Simulation summary

NaCa$_{2}$LaF$_{8}$ (I4/mmm, no. 139) was studied in HSE06, where its calculated smallest direct gap equals 9.21 eV.
Within HSE06, Ca$_{3}$BN$_{3}$ (P4/mmm, no. 123) is found to have a calculated smallest direct gap of 1.34 eV.
Within r2SCAN+U, Sr2MnO4 (I4/mmm) is found to have a calculated smallest direct gap of 1.22 eV and a calculated fundamental gap including spin–orbit effects of 1.22 eV.
Within HSE06, Ag$_{4}$HgGe$_{2}$S$_{7}$ (Cc, no. 9) is found to have a calculated smallest direct gap of 1.65 eV, a calculated fundamental gap including spin–orbit effects of 1.63 eV, a crystallographic density D$_{x}$ of 5.15 g cm⁻³ and a decomposition energy ΔE$_{d}$ (compound minus competing phases) of 2 meV per atom. Experiment gives it a density of 5.321 g/cm³ (monoclinic, X-ray density).